Simulation summary

formula  space group  case  functional  remark  result
dissociative electron attachment to gas-phase Ru(CO)4(PF3) forming PF3⁻ and Ru(CO)4  -  -  B2GP-PLYP-D3(BJ)//ωB97X-D3(BJ)  not checked against measurements  thermochemical threshold energy at 0 K 1.92 eV
Rh  Fm-3m  Ir on Rh's site  DFT (PBEsol)  this method missed its lab check  relaxation volume 0.5 Å³; slope of the formation energy with tensile biaxial strain in the (111) plane -14 meV/%; slope of the formation energy with tensile strain under uniaxial stress along [100] -4 meV/%
rutile TiO2 codoped with 1 Lu_Ti and 1 Ta_Ti per 8 f.u.  -  energetically most favorable arrangement found, stress-free monoclinic cell (Cm), referred to ideal rutile axes with a ≤ b  DFT (LDA)  the same calculation in PBEsol on the r2SCAN+rVV10 structure missed its lab check  optical permittivity along a 6.47; optical permittivity along b 6.47; optical permittivity along c 7.46
free-standing Hf0.5Zr0.5O2 slab (parent phase: monoclinic P21/c, orientation: (-111), cation layers: 3)  -  layered Hf/Zr ordering, 4 adsorbed H2O per face, 44 Å² surface cell  LDA on r2SCAN+rVV10 geometries  the same calculation in r2SCAN+rVV10 missed its lab check  surface energy (mean of both faces, relative to the crystal and free H2O at 0 K) -0.83 J/m²; energy change from the bare film (per H2O taken up, negative if favorable) -1.492 eV
LiPtAl2  Fm-3m  r2SCAN structure  LAK  -  mean Fermi velocity 11.3 ×10⁵ m/s
rutile stannic oxide  -  pair made of a substitutional Al impurity at the Sn site and the O vacancy (AlSn–VO), ground-state configuration in each charge state  DD-r2SCAN  not checked against measurements  relaxation volume (charge +1, Fermi level at the valence band top) -6.3 Å³; relaxation volume (charge +1, Fermi level at the conduction band bottom) 2.3 Å³; slope of the formation energy with tensile biaxial strain in the (001) plane (charge +1, Fermi level at the valence band top) 112 meV/%; slope of the formation energy with tensile strain under uniaxial stress along [100] (charge +1, Fermi level at the valence band top) 22 meV/%
W(cyclo[CCHCHCHCH]) adsorbed at the (110) face of W  -  -  rev-vdW-DF2  -  shortest bond from adsorbate W to surface W 2.50 Å; shortest bond from adsorbate C to surface W 2.18 Å; W-C bond length within the adsorbate 2.10 Å; longest C-C bond length within the adsorbate 1.50 Å
bare molybdenum(110)  -  reaction HBpin → C6H12BO2* + H* (by C-H scission; HBpin = pinacolborane), simulation cell cross-section 1.12 nm²  r2SCAN+rVV10  -  Bader charge of the reacting C atom at the transition state -0.24 e; Bader charge of the reacting H atom at the transition state -0.22 e
gas-phase reaction MoCl5 + HF → MoFCl4 + HCl  -  -  transition-state theory on CCSD(T)//PBE0-D3(BJ)  not checked against measurements; the barrier from the reactants' complex may be much higher  log10 of the rate per molecule in s⁻¹ under 100 Pa of the co-reactant (200 °C) -0.3; log10 of the rate per molecule in s⁻¹ under 100 Pa of the co-reactant (300 °C) 0.3; log10 of the rate per molecule in s⁻¹ under 100 Pa of the co-reactant (400 °C) 0.7
sapphire (aluminium oxide)  -  pair made of a substitutional Si impurity at the Al site and an interstitial H atom (Si_Al–H_i), charge +1, spin 1/2, about C1 symmetry, nucleus: O with 4 Al at 1.85 to 2.00 Å and 1 H at 2.03 Å, 2.03 Å from the atom with the most spin  hybrid DFT (HSE06)  this charge is never the stable one  net p spin on the atom (in its PAW sphere) 0.045 electrons
PH3 adsorbed on TiN(111) with a full monolayer of NH at the next N lattice sites  -  adsorbed as the whole molecule, 1.08 per square nanometre  rev-vdW-DF2  not checked against measurements; an idealized termination  adsorption energy (negative if bound) -0.20 eV
amorphous Si2N2O (1.7 NH2/nm², 3.4 OH/nm², 3.4 NH/nm²)  -  reaction PH3 → PH2* + H* (with the H going to the surface's N or O, opening one of the surface's Si-N bonds), simulation cell cross-section 1.18 nm²  HSE06-D3(BJ)//r2SCAN+rVV10  not checked against measurements; its edge-sharing tetrahedra may be unusually reactive; one patch of a glass that a learned potential made; the slab has a lower form  reaction energy (from the separated reactants to the adsorbed products) 0.08 eV